DFT results

[DD-PBE0 + transition-state theory with r2SCAN prefactors] H_i in a melt-quenched a-InGaZnO4 model, dT/dt = -3 K/ps during the quench, model 3 (168 atoms/cell) (remark: a learned potential made the glass; the activation energy is too high, to judge by measurements): log10 of the defect's diffusivity in cm²/s (charge +1, at 100 °C) = -16.6, log10 of the defect's diffusivity in cm²/s (charge +1, at 200 °C) = -13.5, log10 of the defect's diffusivity in cm²/s (charge +1, at 300 °C) = -11.5, log10 of the defect's diffusivity in cm²/s (charge +1, at 400 °C) = -10.1
[r2SCAN] Ir (Fm-3m, cubic), strained along the (100) plane normal, no lateral cell relaxation (remark: not checked against measurements; approximate; only a few wavevectors were tested): true stress at the first instability (by a soft phonon) = 49.1 GPa, engineering tensile strain at the first instability = 11.7 %
[HISS + transition-state theory with r2SCAN prefactors] H interstitial in an amorphous In-Ga mixed oxide (In:Ga = 1:2 by moles of metal), average of all samples (remark: a learned potential made the glass; the activation energy is too high, to judge by measurements): activation energy of the defect's diffusivity (charge +1, 100 to 400 °C) = 1.48 eV
[r2SCAN+rVV10] SiH4 adsorbed on α-cristobalite SiO2(101) with 4.9 F per nm², coverage 0.61 per nm², intact: shortest nonbonded distance from adsorbate Si to surface F = 3.31 Å, largest change in Si-H bond length on adsorption = 0.004 Å